[r²SCAN] hexagonal Al9RhSr (space group P6_3/mmc): ΔH_f = -0.38 eV/atom
[r²SCAN] cubic AlIrV6 (space group Pm-3): ΔH_f = -0.39 eV/atom